| Formula | Symmetry | System | Method | Result |
|---|---|---|---|---|
| ordered Mg₀.₇₅Hg₀.₂₅Se | No. 215 | (111)-plane biaxial strain: +0.8% | DFT (r2SCAN) | lowest optical phonon at the zone centre (negative if imaginary) 41.81 cm⁻¹; mean lattice thermal conductivity at 300 K 3.522 W/(m K); lattice thermal conductivity across the c axis at 300 K 3.509 W/(m K); lattice thermal conductivity along the c axis at 300 K 3.548 W/(m K); mean lattice thermal conductivity at 300 K with a single isotope of each element 3.623 W/(m K) |
| XeF2 | I4/mmm | - | PET-OMAD-S+D3(BJ) (machine-learned potential) | lowest optical phonon at the zone centre (negative if imaginary) 119.1 cm⁻¹ |
| Ti4WNi3 | P4/mmm | - | DFT (PBEsol) | lowest optical phonon at the zone centre (negative if imaginary) 67.52 cm⁻¹ |
| Ti₆O (titanium oxide) | No. 162 | uniaxial [0001] strain of +1.2% | PET-OMat-S (machine-learned potential) | lowest optical phonon at the zone centre (negative if imaginary) 147.5 cm⁻¹ |